Relaxed structures from a DFT study of C2H5 adsorbed on Al/Cu-terminated η2-CuAl(001) (axes b < c < a)

They can include metastable forms and reference structures, such as a clean host or a free molecule. Learned potentials proposed many of the starting structures, and made any amorphous part.

A slab (Al60C2Cu55H5), relaxed in rev-vdW-DF2 with the first 80 atoms held:
122
Lattice="11.861 0 0 -5.7262 10.3872 0 0 0 27.5" pbc="T T F"
Al 3.222 1.439 6
Cu 5.719 1.651 6.026
Al -0.295 3.516 6
Cu 2.202 3.728 6.026
Al 8.048 5.594 6
Cu -1.315 5.806 6.026
Al 4.531 7.671 6
Cu 7.028 7.883 6.026
Al 1.013 9.749 6
Cu 3.511 9.961 6.026
Al 8.217 1.863 6.053
Al 4.699 3.94 6.053
Al 1.182 6.018 6.053
Al -2.335 8.095 6.053
Al 6.008 10.173 6.053
Cu 1.074 1.818 7.314
Cu 9.417 3.895 7.314
Cu 5.9 5.973 7.314
Cu 2.382 8.05 7.314
Cu -1.135 10.128 7.314
Cu 10.333 1.429 7.399
Cu 6.815 3.507 7.399
Cu 3.298 5.584 7.399
Cu -0.219 7.662 7.399
Cu -3.737 9.739 7.399
Al 5.745 1.694 8.638
Al 2.228 3.772 8.638
Al -1.29 5.849 8.638
Al 7.054 7.926 8.638
Al 3.536 10.004 8.638
Al 2.954 0.985 8.86
Al -0.563 3.063 8.86
Al 7.78 5.14 8.86
Al 4.263 7.217 8.86
Al 0.745 9.295 8.86
Al 0.163 0.276 9.083
Al 8.507 2.353 9.083
Al 4.989 4.431 9.083
Al 1.472 6.508 9.083
Al -2.046 8.586 9.083
Cu 7.436 0.541 10.321
Cu 3.919 2.618 10.321
Cu 0.401 4.696 10.321
Cu -3.116 6.773 10.321
Cu 5.227 8.851 10.321
Cu 4.834 0.152 10.406
Cu 1.317 2.229 10.406
Cu -2.201 4.307 10.406
Cu 6.143 6.384 10.406
Cu 2.625 8.462 10.406
Al 9.552 0.107 11.668
Cu 0.189 0.319 11.694
Al 2.686 0.531 11.72
Al 6.035 2.185 11.668
Cu 8.532 2.397 11.694
Al -0.832 2.608 11.72
Al 2.517 4.262 11.668
Cu 5.015 4.474 11.694
Al 7.512 4.686 11.72
Al -1 6.34 11.668
Cu 1.497 6.551 11.694
Al 3.995 6.763 11.72
Al -4.518 8.417 11.668
Cu -2.02 8.629 11.694
Al 0.477 8.841 11.72
Cu 7.404 0.486 12.982
Cu 3.886 2.564 12.982
Cu 0.369 4.641 12.982
Cu -3.148 6.718 12.982
Cu 5.195 8.796 12.982
Cu 4.802 0.097 13.067
Cu 1.284 2.175 13.067
Cu -2.233 4.252 13.067
Cu 6.111 6.33 13.067
Cu 2.593 8.407 13.067
Al 0.214 0.362 14.305
Al 8.557 2.44 14.305
Al 5.04 4.517 14.305
Al 1.523 6.595 14.305
Al -1.995 8.672 14.305
Al 5.786 1.761 14.535
Al 2.267 3.841 14.534
Al -1.253 5.92 14.533
Al 3.581 10.07 14.533
Al 7.06 7.94 14.618
Al 7.834 5.16 14.731
Al 4.252 7.275 14.731
Al 2.988 1.042 14.751
Al -0.529 3.114 14.756
Al 0.774 9.349 14.754
Cu -3.808 9.614 16.041
Cu 10.255 1.3 16.068
Cu 6.731 3.375 16.07
Cu 3.224 5.447 16.071
Cu -0.296 7.531 16.069
Cu 7.704 0.982 16.178
Cu 4.19 3.076 16.193
Cu 0.659 5.144 16.18
Cu -2.876 7.231 16.167
Cu 5.513 9.284 16.174
Al 0.593 1 17.11
Al 8.932 3.09 17.11
Al 5.46 5.226 17.109
Al 1.91 7.237 17.111
Al -1.624 9.303 17.126
Cu 7.882 5.319 17.213
Cu 4.372 7.394 17.215
Cu 3.052 1.152 17.256
Al 5.523 1.311 17.308
Cu -0.471 3.234 17.262
Al 2.002 3.397 17.308
Al -1.525 5.499 17.317
Cu 0.849 9.457 17.26
Al 3.341 9.629 17.318
Al 6.909 7.678 17.66
H -2.533 8.9 19.473
C 7.235 8.263 19.551
H -5.036 9.285 19.649
H -2.751 7.206 19.962
C -3.187 8.215 20.053
H 6.593 7.615 20.175
H -3.09 8.529 21.106

A slab (Al60C2Cu55H5), relaxed in rev-vdW-DF2 with the first 80 atoms held:
122
Lattice="11.861 0 0 -5.7262 10.3872 0 0 0 27.5" pbc="T T F"
Al 3.222 1.439 6
Cu 5.719 1.651 6.026
Al -0.295 3.516 6
Cu 2.202 3.728 6.026
Al 8.048 5.594 6
Cu -1.315 5.806 6.026
Al 4.531 7.671 6
Cu 7.028 7.883 6.026
Al 1.013 9.749 6
Cu 3.511 9.961 6.026
Al 8.217 1.863 6.053
Al 4.699 3.94 6.053
Al 1.182 6.018 6.053
Al -2.335 8.095 6.053
Al 6.008 10.173 6.053
Cu 1.074 1.818 7.314
Cu 9.417 3.895 7.314
Cu 5.9 5.973 7.314
Cu 2.382 8.05 7.314
Cu -1.135 10.128 7.314
Cu 10.333 1.429 7.399
Cu 6.815 3.507 7.399
Cu 3.298 5.584 7.399
Cu -0.219 7.662 7.399
Cu -3.737 9.739 7.399
Al 5.745 1.694 8.638
Al 2.228 3.772 8.638
Al -1.29 5.849 8.638
Al 7.054 7.926 8.638
Al 3.536 10.004 8.638
Al 2.954 0.985 8.86
Al -0.563 3.063 8.86
Al 7.78 5.14 8.86
Al 4.263 7.217 8.86
Al 0.745 9.295 8.86
Al 0.163 0.276 9.083
Al 8.507 2.353 9.083
Al 4.989 4.431 9.083
Al 1.472 6.508 9.083
Al -2.046 8.586 9.083
Cu 7.436 0.541 10.321
Cu 3.919 2.618 10.321
Cu 0.401 4.696 10.321
Cu -3.116 6.773 10.321
Cu 5.227 8.851 10.321
Cu 4.834 0.152 10.406
Cu 1.317 2.229 10.406
Cu -2.201 4.307 10.406
Cu 6.143 6.384 10.406
Cu 2.625 8.462 10.406
Al 9.552 0.107 11.668
Cu 0.189 0.319 11.694
Al 2.686 0.531 11.72
Al 6.035 2.185 11.668
Cu 8.532 2.397 11.694
Al -0.832 2.608 11.72
Al 2.517 4.262 11.668
Cu 5.015 4.474 11.694
Al 7.512 4.686 11.72
Al -1 6.34 11.668
Cu 1.497 6.551 11.694
Al 3.995 6.763 11.72
Al -4.518 8.417 11.668
Cu -2.02 8.629 11.694
Al 0.477 8.841 11.72
Cu 7.404 0.486 12.982
Cu 3.886 2.564 12.982
Cu 0.369 4.641 12.982
Cu -3.148 6.718 12.982
Cu 5.195 8.796 12.982
Cu 4.802 0.097 13.067
Cu 1.284 2.175 13.067
Cu -2.233 4.252 13.067
Cu 6.111 6.33 13.067
Cu 2.593 8.407 13.067
Al 0.214 0.362 14.305
Al 8.557 2.44 14.305
Al 5.04 4.517 14.305
Al 1.523 6.595 14.305
Al -1.995 8.672 14.305
Al 5.781 1.766 14.533
Al -1.246 5.916 14.533
Al 7.095 7.995 14.534
Al 3.575 10.072 14.535
Al 2.236 3.784 14.618
Al 3.009 1.004 14.731
Al -0.572 3.12 14.731
Al 7.808 5.195 14.756
Al 4.296 7.274 14.751
Al 0.779 9.346 14.754
Cu 3.223 5.461 16.042
Cu 10.259 1.292 16.07
Cu 6.74 3.375 16.068
Cu -0.296 7.531 16.069
Cu -3.821 9.608 16.071
Cu 7.693 0.988 16.178
Cu 4.16 3.077 16.174
Cu 0.686 5.127 16.167
Cu -2.848 7.215 16.18
Cu 5.497 9.31 16.193
Al 0.633 1.072 17.109
Al 8.946 3.082 17.11
Al 5.416 5.157 17.11
Al 1.896 7.224 17.126
Al -1.619 9.322 17.111
Cu 3.056 1.166 17.215
Cu -0.455 3.238 17.213
Al 5.511 1.342 17.318
Cu 7.886 5.303 17.262
Al -1.483 5.474 17.317
Cu 4.362 7.383 17.256
Al 6.834 7.548 17.308
Cu 0.837 9.464 17.26
Al 3.308 9.625 17.308
Al 2.081 3.525 17.66
H 1.999 6.237 19.473
C 2.436 4.093 19.552
H 3.529 4.219 19.652
H 0.611 5.236 19.957
C 1.705 5.335 20.052
H 2.171 3.22 20.176
H 1.933 5.569 21.105

A slab (Al60C2Cu55H5), relaxed in rev-vdW-DF2 with the first 80 atoms held:
122
Lattice="11.861 0 0 -5.7262 10.3872 0 0 0 27.5" pbc="T T F"
Al 3.222 1.439 6
Cu 5.719 1.651 6.026
Al -0.295 3.516 6
Cu 2.202 3.728 6.026
Al 8.048 5.594 6
Cu -1.315 5.806 6.026
Al 4.531 7.671 6
Cu 7.028 7.883 6.026
Al 1.013 9.749 6
Cu 3.511 9.961 6.026
Al 8.217 1.863 6.053
Al 4.699 3.94 6.053
Al 1.182 6.018 6.053
Al -2.335 8.095 6.053
Al 6.008 10.173 6.053
Cu 1.074 1.818 7.314
Cu 9.417 3.895 7.314
Cu 5.9 5.973 7.314
Cu 2.382 8.05 7.314
Cu -1.135 10.128 7.314
Cu 10.333 1.429 7.399
Cu 6.815 3.507 7.399
Cu 3.298 5.584 7.399
Cu -0.219 7.662 7.399
Cu -3.737 9.739 7.399
Al 5.745 1.694 8.638
Al 2.228 3.772 8.638
Al -1.29 5.849 8.638
Al 7.054 7.926 8.638
Al 3.536 10.004 8.638
Al 2.954 0.985 8.86
Al -0.563 3.063 8.86
Al 7.78 5.14 8.86
Al 4.263 7.217 8.86
Al 0.745 9.295 8.86
Al 0.163 0.276 9.083
Al 8.507 2.353 9.083
Al 4.989 4.431 9.083
Al 1.472 6.508 9.083
Al -2.046 8.586 9.083
Cu 7.436 0.541 10.321
Cu 3.919 2.618 10.321
Cu 0.401 4.696 10.321
Cu -3.116 6.773 10.321
Cu 5.227 8.851 10.321
Cu 4.834 0.152 10.406
Cu 1.317 2.229 10.406
Cu -2.201 4.307 10.406
Cu 6.143 6.384 10.406
Cu 2.625 8.462 10.406
Al 9.552 0.107 11.668
Cu 0.189 0.319 11.694
Al 2.686 0.531 11.72
Al 6.035 2.185 11.668
Cu 8.532 2.397 11.694
Al -0.832 2.608 11.72
Al 2.517 4.262 11.668
Cu 5.015 4.474 11.694
Al 7.512 4.686 11.72
Al -1 6.34 11.668
Cu 1.497 6.551 11.694
Al 3.995 6.763 11.72
Al -4.518 8.417 11.668
Cu -2.02 8.629 11.694
Al 0.477 8.841 11.72
Cu 7.404 0.486 12.982
Cu 3.886 2.564 12.982
Cu 0.369 4.641 12.982
Cu -3.148 6.718 12.982
Cu 5.195 8.796 12.982
Cu 4.802 0.097 13.067
Cu 1.284 2.175 13.067
Cu -2.233 4.252 13.067
Cu 6.111 6.33 13.067
Cu 2.593 8.407 13.067
Al 0.214 0.362 14.305
Al 8.557 2.44 14.305
Al 5.04 4.517 14.305
Al 1.523 6.595 14.305
Al -1.995 8.672 14.305
Al 5.787 1.762 14.534
Al 2.267 3.841 14.534
Al -1.253 5.919 14.534
Al 3.58 10.07 14.534
Al 7.062 7.941 14.617
Al 7.835 5.159 14.73
Al 4.253 7.274 14.731
Al 2.988 1.043 14.754
Al -0.528 3.113 14.755
Al 0.773 9.35 14.755
Cu -3.81 9.615 16.042
Cu 10.255 1.3 16.068
Cu 6.731 3.375 16.07
Cu 3.224 5.447 16.071
Cu -0.295 7.531 16.068
Cu 7.705 0.982 16.179
Cu 4.189 3.077 16.194
Cu 0.658 5.144 16.179
Cu -2.873 7.231 16.17
Cu 5.511 9.285 16.171
Al 0.592 0.999 17.113
Al 8.933 3.09 17.11
Al 5.459 5.226 17.112
Al 1.911 7.237 17.11
Al -1.619 9.31 17.112
Cu 7.882 5.319 17.212
Cu 4.371 7.393 17.213
Cu 3.052 1.151 17.261
Al 5.526 1.315 17.309
Cu -0.471 3.234 17.262
Al 2.002 3.397 17.308
Al -1.524 5.499 17.321
Cu 0.851 9.458 17.262
Al 3.342 9.629 17.321
Al 6.911 7.685 17.651
C 7.238 8.215 19.554
H -3.533 8.351 19.683
H 6.779 9.208 19.714
H 7.156 6.207 20.421
H 5.607 7.067 20.456
C 6.697 7.2 20.564
H 6.89 7.503 21.606

A slab (Al60C2Cu55H5), relaxed in rev-vdW-DF2 with the first 80 atoms held:
122
Lattice="11.861 0 0 -5.7262 10.3872 0 0 0 27.5" pbc="T T F"
Al 3.222 1.439 6
Cu 5.719 1.651 6.026
Al -0.295 3.516 6
Cu 2.202 3.728 6.026
Al 8.048 5.594 6
Cu -1.315 5.806 6.026
Al 4.531 7.671 6
Cu 7.028 7.883 6.026
Al 1.013 9.749 6
Cu 3.511 9.961 6.026
Al 8.217 1.863 6.053
Al 4.699 3.94 6.053
Al 1.182 6.018 6.053
Al -2.335 8.095 6.053
Al 6.008 10.173 6.053
Cu 1.074 1.818 7.314
Cu 9.417 3.895 7.314
Cu 5.9 5.973 7.314
Cu 2.382 8.05 7.314
Cu -1.135 10.128 7.314
Cu 10.333 1.429 7.399
Cu 6.815 3.507 7.399
Cu 3.298 5.584 7.399
Cu -0.219 7.662 7.399
Cu -3.737 9.739 7.399
Al 5.745 1.694 8.638
Al 2.228 3.772 8.638
Al -1.29 5.849 8.638
Al 7.054 7.926 8.638
Al 3.536 10.004 8.638
Al 2.954 0.985 8.86
Al -0.563 3.063 8.86
Al 7.78 5.14 8.86
Al 4.263 7.217 8.86
Al 0.745 9.295 8.86
Al 0.163 0.276 9.083
Al 8.507 2.353 9.083
Al 4.989 4.431 9.083
Al 1.472 6.508 9.083
Al -2.046 8.586 9.083
Cu 7.436 0.541 10.321
Cu 3.919 2.618 10.321
Cu 0.401 4.696 10.321
Cu -3.116 6.773 10.321
Cu 5.227 8.851 10.321
Cu 4.834 0.152 10.406
Cu 1.317 2.229 10.406
Cu -2.201 4.307 10.406
Cu 6.143 6.384 10.406
Cu 2.625 8.462 10.406
Al 9.552 0.107 11.668
Cu 0.189 0.319 11.694
Al 2.686 0.531 11.72
Al 6.035 2.185 11.668
Cu 8.532 2.397 11.694
Al -0.832 2.608 11.72
Al 2.517 4.262 11.668
Cu 5.015 4.474 11.694
Al 7.512 4.686 11.72
Al -1 6.34 11.668
Cu 1.497 6.551 11.694
Al 3.995 6.763 11.72
Al -4.518 8.417 11.668
Cu -2.02 8.629 11.694
Al 0.477 8.841 11.72
Cu 7.404 0.486 12.982
Cu 3.886 2.564 12.982
Cu 0.369 4.641 12.982
Cu -3.148 6.718 12.982
Cu 5.195 8.796 12.982
Cu 4.802 0.097 13.067
Cu 1.284 2.175 13.067
Cu -2.233 4.252 13.067
Cu 6.111 6.33 13.067
Cu 2.593 8.407 13.067
Al 0.214 0.362 14.305
Al 8.557 2.44 14.305
Al 5.04 4.517 14.305
Al 1.523 6.595 14.305
Al -1.995 8.672 14.305
Al 5.787 1.762 14.534
Al 2.267 3.841 14.534
Al -1.253 5.919 14.534
Al 3.58 10.07 14.534
Al 7.062 7.941 14.617
Al 7.835 5.159 14.73
Al 4.253 7.274 14.73
Al 2.988 1.043 14.754
Al -0.528 3.113 14.755
Al 0.773 9.35 14.755
Cu -3.81 9.615 16.042
Cu 10.255 1.3 16.068
Cu 6.731 3.376 16.071
Cu 3.224 5.447 16.071
Cu -0.295 7.531 16.068
Cu 7.705 0.983 16.179
Cu 4.189 3.077 16.194
Cu 0.658 5.144 16.179
Cu -2.873 7.231 16.17
Cu 5.511 9.284 16.17
Al 0.592 1 17.112
Al 8.932 3.09 17.11
Al 5.458 5.225 17.112
Al 1.911 7.237 17.11
Al -1.619 9.31 17.113
Cu 7.882 5.319 17.213
Cu 4.37 7.393 17.212
Cu 3.052 1.151 17.261
Al 5.526 1.316 17.308
Cu -0.472 3.234 17.262
Al 2.002 3.397 17.308
Al -1.525 5.498 17.321
Cu 0.851 9.458 17.262
Al 3.342 9.629 17.321
Al 6.91 7.684 17.65
C 7.223 8.223 19.553
H -3.547 8.325 19.701
H -5.068 9.231 19.693
H 7.063 6.229 20.442
H 5.54 7.136 20.434
C 6.631 7.237 20.563
H 6.81 7.548 21.606

A slab (Al60C2Cu55H5), relaxed in rev-vdW-DF2 with the first 80 atoms held:
122
Lattice="11.861 0 0 -5.7262 10.3872 0 0 0 27.5" pbc="T T F"
Al 3.222 1.439 6
Cu 5.719 1.651 6.026
Al -0.295 3.516 6
Cu 2.202 3.728 6.026
Al 8.048 5.594 6
Cu -1.315 5.806 6.026
Al 4.531 7.671 6
Cu 7.028 7.883 6.026
Al 1.013 9.749 6
Cu 3.511 9.961 6.026
Al 8.217 1.863 6.053
Al 4.699 3.94 6.053
Al 1.182 6.018 6.053
Al -2.335 8.095 6.053
Al 6.008 10.173 6.053
Cu 1.074 1.818 7.314
Cu 9.417 3.895 7.314
Cu 5.9 5.973 7.314
Cu 2.382 8.05 7.314
Cu -1.135 10.128 7.314
Cu 10.333 1.429 7.399
Cu 6.815 3.507 7.399
Cu 3.298 5.584 7.399
Cu -0.219 7.662 7.399
Cu -3.737 9.739 7.399
Al 5.745 1.694 8.638
Al 2.228 3.772 8.638
Al -1.29 5.849 8.638
Al 7.054 7.926 8.638
Al 3.536 10.004 8.638
Al 2.954 0.985 8.86
Al -0.563 3.063 8.86
Al 7.78 5.14 8.86
Al 4.263 7.217 8.86
Al 0.745 9.295 8.86
Al 0.163 0.276 9.083
Al 8.507 2.353 9.083
Al 4.989 4.431 9.083
Al 1.472 6.508 9.083
Al -2.046 8.586 9.083
Cu 7.436 0.541 10.321
Cu 3.919 2.618 10.321
Cu 0.401 4.696 10.321
Cu -3.116 6.773 10.321
Cu 5.227 8.851 10.321
Cu 4.834 0.152 10.406
Cu 1.317 2.229 10.406
Cu -2.201 4.307 10.406
Cu 6.143 6.384 10.406
Cu 2.625 8.462 10.406
Al 9.552 0.107 11.668
Cu 0.189 0.319 11.694
Al 2.686 0.531 11.72
Al 6.035 2.185 11.668
Cu 8.532 2.397 11.694
Al -0.832 2.608 11.72
Al 2.517 4.262 11.668
Cu 5.015 4.474 11.694
Al 7.512 4.686 11.72
Al -1 6.34 11.668
Cu 1.497 6.551 11.694
Al 3.995 6.763 11.72
Al -4.518 8.417 11.668
Cu -2.02 8.629 11.694
Al 0.477 8.841 11.72
Cu 7.404 0.486 12.982
Cu 3.886 2.564 12.982
Cu 0.369 4.641 12.982
Cu -3.148 6.718 12.982
Cu 5.195 8.796 12.982
Cu 4.802 0.097 13.067
Cu 1.284 2.175 13.067
Cu -2.233 4.252 13.067
Cu 6.111 6.33 13.067
Cu 2.593 8.407 13.067
Al 0.214 0.362 14.305
Al 8.557 2.44 14.305
Al 5.04 4.517 14.305
Al 1.523 6.595 14.305
Al -1.995 8.672 14.305
Al 5.789 1.761 14.533
Al 2.269 3.84 14.534
Al -1.251 5.917 14.535
Al 7.09 7.998 14.533
Al 3.545 10.016 14.618
Al 4.318 7.236 14.731
Al 0.736 9.352 14.731
Al 2.982 1.04 14.756
Al -0.53 3.12 14.752
Al 7.814 5.191 14.754
Cu 10.258 1.306 16.042
Cu 6.739 3.376 16.069
Cu 3.214 5.453 16.071
Cu -0.294 7.524 16.07
Cu -3.813 9.608 16.068
Cu 7.72 0.972 16.167
Cu 4.187 3.06 16.18
Cu 0.671 5.154 16.193
Cu -2.859 7.221 16.178
Cu 5.468 9.31 16.174
Al 0.589 1.002 17.11
Al 8.931 3.069 17.127
Al 5.415 5.167 17.111
Al 1.941 7.304 17.109
Al -1.606 9.314 17.11
Cu 4.364 7.398 17.215
Cu 0.853 9.47 17.213
Cu 3.059 1.148 17.262
Al 5.551 1.319 17.317
Cu -0.465 3.228 17.256
Al 2.008 3.393 17.308
Cu 7.872 5.309 17.26
Al -1.519 5.47 17.308
Al 6.819 7.574 17.318
Al 3.388 9.756 17.66
H 9.005 2.073 19.475
H 10.56 0.072 19.65
C 3.741 10.322 19.553
H 7.633 1.057 19.969
C 8.726 1.168 20.057
H 3.487 9.445 20.176
H 8.957 1.407 21.109
